Formula & Case & Functional & Remark & ΔE$_{f}$, charge state +2 [eV] & ΔE$_{f}$, charge state +1 [eV] \\
\hline
O interstitial near the Al$_{2}$O$_{3}$/GaN(0001) interface & 5.9 Å into the GaN from interface 1, the Ga face, (0001), of GaN against Al2O3, bonded to 4 Ga at charge +2, bonded to 3 Ga + 1 N at charge 0, Fermi level at the VBM of GaN, against O2 molecules & HISS & one site in one model; includes a wider rearrangement of the stack; the defect moves or rebonds away from this site; not checked against measurements & -2.12 & -0.23 \\